DFT results

ZnCdTe2 (space group P3m1), Li-for-Zn substitution, 1-in-9 replacement by DFT (PBE) -> substitutional energy -0.3 eV